Calculations on Ta-site Ir (Ir_Ta) in orthorhombic LaTaO4 (1-in-4 replacement) with MACE-MPA-0 (machine-learned potential) yield a substitution energy of 8.5 eV.
With optB88-vdW, we obtain for Al substituting for Pt in PtIn2 (space group Fm-3m) (1 in 8) (remark: doubtful: it includes the strain energy of another functional's geometry) a substitution energy of 1.7 eV.
Calculations on Pd-site Zn (Zn_Pd) in BaPd3Ga2 (space group P6/mmm, #191) (1-in-18 replacement) with DFT-PBEsol yield a substitution energy of 1.4 eV.
With DFT-r2SCAN, we obtain for Zn-site Rh (Rh_Zn) in LN-type ZnTiO3 (1-in-8 replacement) a substitution energy of 3.0 eV.
Calculations on Zr-site Ta (Ta_Zr) in ZrNi2Si2 (space group I4/mmm, #139) (1-in-5 replacement) with DFT-HSE06 yield a substitution energy of 1.6 eV.
With DFT-HSE06, we obtain for Zn-site Ga (Ga_Zn) (site 5 of 5) in CdZn5Se4Te2 (space group Cm, #8) (1-in-15 replacement) (remark: doubtful: it includes the strain energy of another functional's geometry) a substitution energy of 1.6 eV.
With r²SCAN+SOC, we obtain for Al-site In (In_Al) (site 1 of 3) in Ga5Al3As7Sb (space group Pm, #6) (1-in-6 replacement) (remark: doubtful: it includes the strain energy of another functional's geometry) a substitution energy of 0.6 eV.
With DFT-PBEsol, we obtain for Nb-site Lu (Lu_Nb) in NbTe4 (space group C2/c, #15) (1-in-6 replacement) a substitution energy of -1.4 eV.
With DFT-PBEsol, we obtain for Ag-site Ni (Ni_Ag) in RbAgZnSe2 (space group C2/m, #12) (1-in-6 replacement) a substitution energy of 1.1 eV.
With DFT (LDA), we obtain for In-site Al (Al_In) (10-fold site) in Zn2In3 (space group P63/mmc, #194) (1-in-18 replacement) (remark: doubtful: it includes the strain energy of another functional's geometry) a substitution energy of 0.2 eV.
Calculations on Sc-site Lu (Lu_Sc) in Mg2Sc3Pd3 (space group P63/mcm, #193) (1-in-12 replacement) with DFT-PBEsol yield a substitution energy of -0.1 eV.
With MS-B86bl, we obtain for Sn-site Pb (Pb_Sn) in Ag2HgSnSTe3 (space group Cm, #8) (1-in-4 replacement) (remark: doubtful: it includes the strain energy of another functional's geometry) a substitution energy of 0.5 eV.
With DFT-PBEsol, we obtain for Sb substituting for Cu (site 1 of 2) in Cu3AsS4 (space group Pmn21) (1 in 12) a substitution energy of 1.5 eV.
With DFT-PBEsol, we obtain for Ni substituting for Au in TiAu4 (space group C2/m) (1 in 24) a substitution energy of -0.1 eV.
Calculations on Ge-site Sn (Sn_Ge) (4-fold site) in Sr2MgAu4Ge3 (space group C222, #21) (1-in-9 replacement) with MS-B86bl (remark: doubtful: it includes the strain energy of another functional's geometry) yield a substitution energy of -0.4 eV.
With DFT-PBEsol, we obtain for C-site P (P_C) (site 2 of 4) in ordered Si1.5Sn0.5C (space group P3m1, #156) (1-in-12 replacement) a substitution energy of -1.4 eV.
Calculations on Ca substituting for Na in NaAg2BiBr6 (space group R3) (1 in 4) with DFT-r2SCAN yield a substitution energy of -0.5 eV.
With DFT-PBEsol, we obtain for Br-site S (S_Br) (site 1 of 2) in Ag2SnGeBr6 (space group R3, #146) (1-in-18 replacement) a substitution energy of 1.1 eV.
With PET-OMat-S (machine-learned potential), we obtain for P substituting for N in Hf6N2O (space group P-31m) (1 in 6) a substitution energy of 2.4 eV.
With optB88-vdW, we obtain for Zr-site Hf (Hf_Zr) in ZrPd3Ge2 (space group Pmc21, #26) (1-in-4 replacement) (remark: doubtful: it includes the strain energy of another functional's geometry) a substitution energy of 0.2 eV.
Calculations on Si-site Bi (Bi_Si) (site 2 of 4) in ordered Sn0.2Si0.8 (space group C2/c, #15) (1-in-24 replacement) with DFT-r2SCAN (remark: doubtful) yield a substitution energy of 1.2 eV.
With WC, we obtain for Mo substituting for Sb in KB2SbO6 (space group R-3) (1 in 4) (remark: doubtful: it includes the strain energy of another functional's geometry) a substitution energy of -0.9 eV.
With DFT-r2SCAN, we obtain for vanadium-site Fe (Fe_V) in Y2VO5 (space group C2/c, #15) (1-in-4 replacement) (remark: doubtful: the cell isn't fully relaxed) a substitution energy of 2.5 eV.
Calculations on Al-site Si (Si_Al) (site 2 of 5) in Ga3Al5N7P (space group P3m1, #156) (1-in-15 replacement) with optB88-vdW (remark: doubtful: it includes the strain energy of another functional's geometry) yield a substitution energy of 2.9 eV.
With DFT-r2SCAN, we obtain for I substituting for S (site 1 of 2) in Sn4AsSeS2 (space group P2/m) (1 in 8) a substitution energy of 0.6 eV.
Calculations on Zn-site Ru (Ru_Zn) in stannite Cu2ZnSiTe4 (1-in-5 replacement) with r²SCAN+D3(BJ)-ATM (remark: doubtful) yield a substitution energy of 2.1 eV.
Calculations on C-site B (B_C) (next to 2 Ta and 4 Ti) in Ti2TaNbC4 (space group Pmmm, #47) (1-in-16 replacement) with SevenNet-0 (machine-learned potential) yield a substitution energy of 0.5 eV.
Calculations on W-site Al (Al_W) in δ-WN (1-in-18 replacement) with DFT-PBEsol yield a substitution energy of -1.7 eV.
With DFT-HSE06, we obtain for In-site Ru (Ru_In) in InGaO3 II (1-in-6 replacement) (remark: doubtful: it includes the strain energy of another functional's geometry) a substitution energy of 2.6 eV.
Calculations on Au substituting for Co (site 1 of 3) in Hf2Co5B4 (space group Fmmm) (1 in 15) with rMS-RPBEl (remark: doubtful: it includes the strain energy of another functional's geometry) yield a substitution energy of 2.6 eV.
Calculations on Au substituting for Pd in Pd2B (space group Pnnm) (1 in 16) with vdW-DF-cx (remark: doubtful: it includes the strain energy of another functional's geometry) yield a substitution energy of 1.0 eV.
With PET-OMat-S (machine-learned potential), we obtain for Ge-site Si (Si_Ge) (site 1 of 2) in CuGe2As3 (space group Cc, #9) (1-in-12 replacement) a substitution energy of 0.0 eV.